Simulation summary

compound	method	remark	log10 of the holes per cm³	supersaturation [eV]
Cu2O, doped with 10^18.3 cm⁻³ N, grown at 1100 °C with anion share 1 and 10^−2 bar of hydrogen, annealed at 775 °C	VASP (PBEsol)	hydrogen from H2 or its compound with the anion, whichever gives it the lower chemical potential	20.81	0.458